Computed values

crystal & system & functional & remark & length of the O-O bond [Å] & highest harmonic wavenumber of the defect with the host atoms frozen [1/cm] & mean QTAIM charge of those O atoms [e] \\
\hline
self-trapped holes (a peroxide at charge +2) in amorphous In-Ga-Zn oxide (In:Ga:Zn = 3:1:2) & charge +2, as a peroxide ion, with O bonded to In at 2.17 Å, In at 2.22 Å, and O bonded to Ga at 1.91 Å, Zn at 2.04 Å & DFT-r2SCAN & a learned potential made the glass; the holes would rather be in the valence band & 1.489 & 866 & -0.71 \\
self-trapped holes (peroxide, charge state +2) in amorphous In-Ga-O (In:Ga = 1:2) & charge +2, as a peroxide ion, with O bonded to Ga at 1.90 Å, In at 2.63 Å, and O bonded to In at 2.16 Å, In at 2.34 Å, In at 2.34 Å & DFT-r2SCAN & a learned potential made the glass & 1.501 & 860 & -0.71 \\
self-trapped hole center in the peroxide configuration (q = +2) in amorphous In-Ga-Zn oxide (1:1:2 cation ratio) & charge +2, as a peroxide ion, with O bonded to Ga at 2.00 Å, In at 2.22 Å, In at 2.53 Å, and O bonded to In at 2.13 Å, In at 2.24 Å & DFT-r2SCAN & a learned potential made the glass; the holes would rather be in the valence band & 1.555 & 808 & -0.71 \\
oxygen interstitial in a-In$_{2}$O$_{3}$ & charge 0, as a peroxide ion, with O bonded to In at 2.12 Å, In at 2.20 Å, and O bonded to In at 2.17 Å, In at 2.21 Å & DFT-r2SCAN & a learned potential made the glass & 1.496 & 870 & -0.70 \\
O interstitial in amorphous InGaZnO$_{4}$ (cooling rate 270 K/ps) & charge 0, as a peroxide ion, with O bonded to In at 2.16 Å, In at 2.19 Å, Zn at 2.37 Å, and O bonded to Zn at 1.96 Å, Zn at 2.06 Å & DFT-r2SCAN & a learned potential made the glass & 1.474 & 878 & -0.71 \\
(O$_{2}$)_i in a-InGaO (In:Ga = 1:1) & charge -2, as a peroxide ion, with O bonded to Ga at 1.87 Å, and O bonded to Ga at 1.96 Å, In at 2.43 Å & DFT-r2SCAN & a learned potential made the glass & 1.473 & 908 & -0.72 \\
an interstitial O2 molecule in amorphous In-Ga-Zn oxide (In:Ga:Zn = 4:2:3) & charge 0, as a triplet O2 molecule, with O bonded to In at 2.51 Å, In at 2.64 Å, and O bonded to no metal & DFT-r2SCAN & a learned potential made the glass & 1.236 & 1359 & -0.12 \\
self-trapped holes (peroxide, charge state +2) in amorphous In-Zn-O (In:Zn = 5:1) & charge +2, as a peroxide ion, with O bonded to Zn at 1.98 Å, In at 2.46 Å, In at 2.64 Å, and O bonded to In at 2.18 Å, In at 2.32 Å & DFT-r2SCAN & a learned potential made the glass & 1.493 & 823 & -0.69 \\